DFT results

At the r2SCAN+rVV10 level, Sr2PdPt in Amm2 shows a net magnetic moment μ of 0.00 Bohr magnetons per atom.
According to PBEsol, Ti3Mn4Al in Im-3m has a net magnetic moment μ of 0.51 Bohr magnetons per atom.